At the r²SCAN level, Sr2PbHfO6 (space group Fm-3m) (remark: doubtful) shows a m<sub>e</sub>* of 0.34 mₑ.